Calculated properties

According to r2SCAN meta-GGA, Sr3In8Ga3 [Immm] has a B_0 of 42 GPa.
According to r2SCAN+rVV10, Y₄PtAuSe₂ [P2/m, monoclinic] has an occupation n_4d per Y atom of 2.0, an occupied Y 4d band center relative to the Fermi level of -2.88 eV, an occupation n_5d per Pt atom of 9.0, an occupied Pt 5d band center relative to the Fermi level of -3.52 eV, an occupation n_5d per Au atom of 9.5 and an occupied Au 5d band center relative to the Fermi level of -5.32 eV.
According to r2SCAN meta-GGA, Ti₆IrSb [Pm3̄, cubic] has a ΔH_f of -0.51 eV per atom.
According to r2SCAN+U+rVV10, francisite (BiCu₃O₂(SeO₃)₂Cl) has a Curie-Weiss temperature θ_CW of 53 K.